Si(100)-(2×1) with every dimer capped by one NH₂ and one H, the NH₂ groups aligned on one side of the row, Si atom (bonded to 3 Cl and Si) of intact adsorbed Si2Cl6, coverage 0.85 per nm² by r2SCAN ΔSCF on r2SCAN+rVV10 geometries (remark: its lab check passed, but had no case like this) => binding energy E_b of the silicon 2p3/2 level with respect to the vacuum level of the surface without adsorbates (calibrated to one measured line) 106.34 eV, Si 2p3/2 relative binding energy (substrate line set to zero) 3.09 eV, initial-state component of the Si 2p3/2 binding energy shift with respect to the substrate line 1.59 eV, core-hole screening contribution to the Si 2p3/2 BE shift relative to the substrate signal 1.50 eV
dried amorphous SiO2, with strained, exposed Si and 1.4 free OH per nm², Si atom (bonded to H and 3 N) of intact adsorbed SiH(NMe2)3, coverage 0.69 per nm² by r2SCAN ΔSCF on r2SCAN+rVV10 geometries (remark: its lab check passed, but had no case like this; one small patch, and a learned potential made the glass; the surface is metastable, as it has a lower form; at best metastable, as a reacted form is lower) => binding energy E_b of the silicon 2p3/2 level with respect to the vacuum level of the surface without adsorbates (calibrated to one measured line) 107.52 eV, Si 2p3/2 relative binding energy (substrate line set to zero) -1.29 eV, initial-state component of the Si 2p3/2 binding energy shift with respect to the substrate line -0.80 eV, core-hole screening contribution to the Si 2p3/2 BE shift relative to the substrate signal -0.49 eV
amorphous HfO₂ with a surface OH density of 6.7 nm⁻², Si atom (in Br3Si; bonded to 3 Br, and to O of the surface) of reacted SiBr4 (split into Br3Si (on O) and Br (on Hf)), coverage 0.84 per nm² by HSE06 ΔSCF on r2SCAN+rVV10 geometries (remark: its lab check passed, but had no case like this; one small patch, and a learned potential made the glass; other products may be lower) => binding energy E_b of the silicon 2p3/2 level with respect to the vacuum level of the surface without adsorbates (calibrated to one measured line) 107.31 eV
bare 4H-SiC(11-20), surface Si atom (bonded to 3 C, and to In of the adsorbate; level with the adsorbate-free surface's top heavy atom) beside reacted InMe3 (split into CH3In (on C and Si), CH3 (on Si) and CH3 (on C)), coverage 0.93 per nm² by PBEsol ΔSCF on r2SCAN+rVV10 geometries (remark: its lab check passed, but had no case like this; other products may be lower) => binding energy E_b of the silicon 2p3/2 level with respect to the vacuum level of the surface without adsorbates (calibrated to one measured line) 104.96 eV, Si 2p3/2 relative binding energy (substrate line set to zero) -0.60 eV
bare β-Si3N4(0001), Si atom (in Cl4Si2; bonded to 3 Cl and Si, and to N of the surface) of reacted Si2Cl6 (split into Cl4Si2 (on N and Si) and 2 × Cl (on Si)), coverage 0.67 per nm² by HSE06 ΔSCF on r2SCAN+rVV10 geometries (remark: its lab check passed, but had no case like this; the surface is metastable, as it has a lower form; other products may be lower) => binding energy E_b of the silicon 2p3/2 level with respect to the vacuum level of the surface without adsorbates (calibrated to one measured line) 108.62 eV, Si 2p3/2 relative binding energy (substrate line set to zero) 1.81 eV
bare (010) β-Ga₂O₃, Si atom (in SiH2; bonded to 2 H, and to 2 O of the surface) of reacted SiH2I2 (split into SiH2 (on O) and 2 × I (on Ga)), coverage 0.73 per nm² by HSE06 ΔSCF on r2SCAN+rVV10 geometries (remark: its lab check passed, but had no case like this; the surface is metastable, as it has a lower form; other products may be lower) => binding energy E_b of the silicon 2p3/2 level with respect to the vacuum level of the surface without adsorbates (calibrated to one measured line) 108.11 eV
bare Cu(111), Si atom (in SiH2; bonded to 2 H, and to 3 Cu of the surface) of the adsorbed product of the step SiH2Cl* → SiH2* + Cl* (earlier: SiH2Cl2 dissociates at its bond to Cl), coverage 1.14 per nm² by PBEsol ΔSCF on r2SCAN+rVV10 geometries (remark: its lab check passed, but had no case like this; the product may have lower forms) => Si 2p3/2 BE (vs. E_F, one-point calibration to experiment) 99.26 eV
bare Ru(0001) slab, Si atom (bonded to 3 O and C) of intact adsorbed Si(nPr)(OMe)3, coverage 0.63 per nm² by r2SCAN ΔSCF on r2SCAN+rVV10 geometries (remark: its lab check passed, but had no case like this) => Si 2p3/2 BE (vs. E_F, one-point calibration to experiment) 102.55 eV
bare In0.5Ga0.5As(110), Si atom (bonded to 2 N and 2 C) of intact adsorbed SiMe2(NMe2)2, coverage 0.69 per nm² by r2SCAN ΔSCF on r2SCAN+rVV10 geometries (remark: its lab check passed, but had no case like this; the alloy is an ordered stand-in) => binding energy E_b of the silicon 2p3/2 level with respect to the vacuum level of the surface without adsorbates (calibrated to one measured line) 106.21 eV
(111)-oriented bixbyite In₂O₃ with a bare surface, Si atom (in Cl3Si; bonded to 3 Cl, and to O of the surface) of reacted SiCl4 (split into Cl3Si (on O) and Cl (on In)), coverage 0.56 per nm² by PBEsol ΔSCF on r2SCAN+rVV10 geometries (remark: its lab check passed, but had no case like this; other products may be lower) => binding energy E_b of the silicon 2p3/2 level with respect to the vacuum level of the surface without adsorbates (calibrated to one measured line) 108.57 eV
Si₀.₅Ge₀.₅(100) with Si–OH and Ge–H on every dimer, alternating sides along the dimer row, surface Si atom (bonded to 3 Ge, and to O of the adsorbate; 2.7 Å below the adsorbate-free surface's top heavy atom) beside reacted N2O (split into N2 (with no bond to the surface) and O (on Si)), coverage 0.82 per nm² by HSE06 ΔSCF on r2SCAN+rVV10 geometries (remark: one random arrangement of the alloy; other products may be lower) => binding energy E_b of the silicon 2p3/2 level with respect to the vacuum level of the surface without adsorbates (calibrated to one measured line) 104.58 eV, Si 2p3/2 relative binding energy (substrate line set to zero) 0.85 eV